Within rev-vdW-DF2, AlH(CH3)2* → Al(CH3)2* + H* on Ni-precovered Al/Ni-terminated NiAl(110) (22.4 Ni/nm²) (0.94 nm² cell) is found to have a Al-H distance in the transition state (breaking bond) of 2.04 Å, a magnitude of the transition state's imaginary frequency (rigid slab) of 335 cm-1, a net Bader charge on the adsorbate in the transition state of 0.56 e and a zero-point correction to the forward barrier of -0.06 eV.

the reaction AlH(iPr-amd)* → Al(iPr-amd)* + H* on Al/Cu-terminated η2-CuAl(001) (axes b < c < a) (iPr-amd: N,N'-diisopropylacetamidinate) was studied in rev-vdW-DF2 (remark: the barrier may be far too high, as the path may not begin at the reactant's lowest pose), where its Al-H distance in the transition state (breaking bond) equals 2.91 Å, its magnitude of the transition state's imaginary frequency (rigid slab) equals 78 cm-1, its net Bader charge on the adsorbate in the transition state equals 0.12 e and its zero-point correction to the forward barrier equals -0.01 eV.